DFT results

## amorphous In-Ga-Zn oxide (In:Ga:Zn = 3:1:2), O atom (neighbours Zn at 1.95 Å (which has 3 O), In at 2.17 Å (6 O), In at 2.20 Å (6 O), In at 2.23 Å (6 O); 2.58 Å from the defect) at interstitial H (charge 0; as H on metal; nearest metals Zn at 1.7 Å, Zn at 1.8 Å, Zn at 3.0 Å, In at 3.6 Å and In at 3.7 Å)
LAK on r2SCAN geometries results
remark: a learned potential made the glass; the structure isn't a minimum in HSE06; this form is never the stable one in HSE06
s-like net spin within the atom's PAW radius: 0.003 electrons
p-projected spin density integrated over the atomic PAW sphere: 0.101 electrons

## initially bare Ge(100), with buckled dimers (p(2×2)), after adsorbing 7.8 H per nm², reaction 1/2 H2(g) → H(surface), 1.28 nm² cell
(RPA+rSE)@PBEsol//r2SCAN+rVV10 results
remark: r2SCAN+rVV10 missed its lab check on metals; a rebuilt layer, which a real surface needn't reach
mean differential reaction energy over the range from zero to this coverage: -0.48 eV

## β-SiC, W_Si, charge-state-specific ground-state geometry
DD-r2SCAN results
remark: not checked against measurements
lowest eigenvalue of the elastic dipole tensor in charge state +1, with the Fermi level at the VBM (positive for lattice expansion): 8.5 eV
intermediate principal component of the defect elastic dipole in charge state +1, Fermi energy at the valence-band maximum, positive for a defect that expands the host: 8.5 eV
P_1 in the +1 charge state for E_F = E_v (elastic dipole principal values ordered P_1 ≥ P_2 ≥ P_3, positive for dilatation of the crystal): 12.0 eV

## gas-phase ligand exchange Si(CH3)3(N(CH3)2) + Al(CH3)3 → Si(CH3)4 + Al(N(CH3)2)(CH3)2
transition-state theory with Eckart tunneling on r2SCAN-D4//ωB97X-D3(BJ) results
remark: not checked against measurements
log10 of the high-pressure-limit rate constant (cm³ molecule⁻¹ s⁻¹) at 100 °C: -26.4
log10 of the high-pressure-limit rate constant (cm³ molecule⁻¹ s⁻¹) at 200 °C: -24.4
log10 of the high-pressure-limit rate constant (cm³ molecule⁻¹ s⁻¹) at 300 °C: -23.1
log10 of the high-pressure-limit rate constant (cm³ molecule⁻¹ s⁻¹) at 400 °C: -22.2